Simulation summary

DFT-r2SCAN gives inverse Heusler GaCoFe2 an E_form of -0.1 eV per atom.

DFT-r2SCAN gives tetragonal Au4Mn (space group I4/m) a V/N of 17 A^3/atom.

r2SCAN+rVV10 predicts that orthorhombic CuNi2Sc2 (space group Immm) has a shear modulus of 36 GPa and a tensile modulus of 97 GPa.

DFT-HSE06 gives monoclinic LuSbS3 (space group P21/m) a calculated bandgap of 1.6 eV.

r2SCANh gives AcSiS3 (space group P21/c) (remark: without LO-TO splitting) a highest phonon wavenumber at q = 0 (without LO–TO splitting) of 601 cm⁻¹.

r2SCAN+rVV10 predicts that perovskite RbMnF3 (space group Pm-3m) has a compression modulus of 73 GPa. Experiment gives RbMnF3 (Pm-3m) a bulk modulus of 67.5 GPa (single crystal, 300 K, from measured elastic constants, sound velocity).

DFT-r2SCAN predicts that a (110) slab of monoclinic Pd3Ni2 (space group C2/c) has a WF of 4.8 eV.

DFT-r2SCAN gives orthorhombic SnCrAgSe2S2 (space group Imm2) a shear modulus of 27 GPa and a tensile modulus of 72 GPa.